Formula  Symmetry  Case  Method  Result
Y4Ir2Cu  R-3m, No. 166  193Ir Mössbauer parameters  r2SCAN meta-GGA  quadrupole splitting (Ir) 0.07 mm/s; field gradient Vzz (Ir) 0.46 ×10²¹ V/m²; field gradient's asymmetry (Ir) 0.00
Zr2IrGa  P21/m, No. 11  193Ir Mössbauer parameters  r2SCAN meta-GGA  quadrupole splitting (Ir) 4.07 mm/s; field gradient Vzz (Ir) 26.4 ×10²¹ V/m²; field gradient's asymmetry (Ir) 0.04
AuInGa3  P21/m  197Au Mössbauer spectrum  r2SCAN meta-GGA  quadrupole splitting (Au) 0.84 mm/s; field gradient Vzz (Au) 7.94 ×10²¹ V/m²; field gradient's asymmetry (Au) 0.07
Rb2Au2PaTe4  C2/m  197Au Mössbauer spectrum  r²SCAN+rVV10  quadrupole splitting (Au) 4.40 mm/s; field gradient Vzz (Au) 40.9 ×10²¹ V/m²; field gradient's asymmetry (Au) 0.29
Sc3IrPd2Sn3  P-62m, No. 189  193Ir Mössbauer parameters  r2SCAN meta-GGA  quadrupole splitting (Ir) 4.08 mm/s; field gradient Vzz (Ir) 26.5 ×10²¹ V/m²; field gradient's asymmetry (Ir) 0.00
Nb2Co2Au  P4/mbm, No. 127  197Au Mössbauer parameters  r2SCAN meta-GGA  quadrupole splitting (Au) 2.28 mm/s; field gradient Vzz (Au) 21.5 ×10²¹ V/m²; field gradient's asymmetry (Au) 0.00
Ca2IrO4  I41/acd, No. 142  193Ir Mössbauer parameters  r2SCAN meta-GGA  quadrupole splitting (Ir) 2.52 mm/s; field gradient Vzz (Ir) 16.3 ×10²¹ V/m²; field gradient's asymmetry (Ir) 0.00
PaCo2Ir  P4/mmm  193Ir Mössbauer spectrum  r2SCAN meta-GGA  quadrupole splitting (Ir) -3.24 mm/s; field gradient Vzz (Ir) -21.0 ×10²¹ V/m²; field gradient's asymmetry (Ir) 0.00
CaCoIrB2  I-4m2, No. 119  193Ir Mössbauer parameters  r2SCAN meta-GGA  quadrupole splitting (Ir) 5.39 mm/s; field gradient Vzz (Ir) 35.0 ×10²¹ V/m²; field gradient's asymmetry (Ir) 0.00
SrIrSb2  Cmcm  193Ir Mössbauer spectrum  r²SCAN+rVV10  quadrupole splitting (Ir) -1.31 mm/s; field gradient Vzz (Ir) -8.44 ×10²¹ V/m²; field gradient's asymmetry (Ir) 0.17
Y2Ni4IrAs3  P-4m2, No. 115  193Ir Mössbauer parameters  r2SCAN meta-GGA  quadrupole splitting (Ir) -1.63 mm/s; field gradient Vzz (Ir) -10.6 ×10²¹ V/m²; field gradient's asymmetry (Ir) 0.00
RuIrCu  P4/nmm, No. 129  193Ir Mössbauer parameters  r2SCAN meta-GGA  quadrupole splitting (Ir) 1.09 mm/s; field gradient Vzz (Ir) 7.05 ×10²¹ V/m²; field gradient's asymmetry (Ir) 0.00
Ca2IrPd3Ge4  P-4m2, No. 115  193Ir Mössbauer parameters  r2SCAN meta-GGA  quadrupole splitting (Ir) -0.09 mm/s; field gradient Vzz (Ir) -0.57 ×10²¹ V/m²; field gradient's asymmetry (Ir) 0.00
CuMgAuO4  Imma, No. 74  197Au Mössbauer parameters  r2SCAN meta-GGA  quadrupole splitting (Au) -1.27 mm/s; field gradient Vzz (Au) -12.0 ×10²¹ V/m²; field gradient's asymmetry (Au) 0.13
Pd2PtAu  R-3m  197Au Mössbauer spectrum  r2SCAN meta-GGA  quadrupole splitting (Au) 0.14 mm/s; field gradient Vzz (Au) 1.33 ×10²¹ V/m²; field gradient's asymmetry (Au) 0.00
Pt5Au  C2/m, No. 12  197Au Mössbauer parameters  r2SCAN meta-GGA  quadrupole splitting (Au) -0.19 mm/s; field gradient Vzz (Au) -1.77 ×10²¹ V/m²; field gradient's asymmetry (Au) 0.23